| formula | system | functional | lattice parameter a [Å] | average of the 6 shortest interatomic distances from the doping site [Å] | relative change in volume per atom [%] |
|---|---|---|---|---|---|
| cubic perovskite strontium titanium oxide | Zr replacing Ti (Zr_Ti), 1 in 8 | PBEsol | 3.923 | 2.031 | 2.449 |